First-principles data

- InGaS2, sheet: PBEsol (remark: doubtful) IP 6.25 eV
- orthorhombic disilicon dinitride oxide (Si2N2O) (space group Cmc2_1, no. 36), ε_[100] = -1%, uniaxial: LDA calculated band gap 5.43 eV